Calculations on InV₉S₁₂ (R3̄) with r2SCAN meta-GGA yield a V–S nearest-neighbor distance of 2.37 Å and an In–S nearest-neighbor distance of 3.21 Å.

With r2SCAN+rVV10, we obtain for Ba₃SiBr₂ (Immm) a Ba–Si nearest-neighbor distance of 3.24 Å and a Ba–Br nearest-neighbor distance of 3.34 Å.

Calculations on Pb₂SbAt (R3̄m) with r2SCAN+rVV10 yield a Pb–Sb nearest-neighbor distance of 3.13 Å and a Pb–At nearest-neighbor distance of 3.53 Å.

Calculations on Pt7Ge2Sb (I4/mmm) with r2SCAN meta-GGA yield a Pt–Ge nearest-neighbor distance of 2.52 Å and a Pt–Sb nearest-neighbor distance of 2.81 Å.

With r2SCAN meta-GGA, we obtain for Nb₂NiZn (P4/mmm) a Nb–Ni nearest-neighbor distance of 2.69 Å and a Zn–Zn nearest-neighbor distance of 2.78 Å.

With r2SCAN meta-GGA, we obtain for Ba2SrTc2N6 (C2/m) a Tc–N nearest-neighbor distance of 1.75 Å, a Sr–N nearest-neighbor distance of 2.55 Å and a Ba–N nearest-neighbor distance of 2.86 Å.

With r2SCAN+rVV10, we obtain for LiPb₂Br₄Cl (C2/m) a Li–Br nearest-neighbor distance of 2.67 Å, a Pb–Br nearest-neighbor distance of 3.00 Å and a Pb–Cl nearest-neighbor distance of 3.05 Å.

Calculations on SrLaAu₂Ge₂ (Imm2) with r2SCAN meta-GGA yield an Au–Ge nearest-neighbor distance of 2.56 Å, a La–Ge nearest-neighbor distance of 3.30 Å and a Sr–Ge nearest-neighbor distance of 3.32 Å.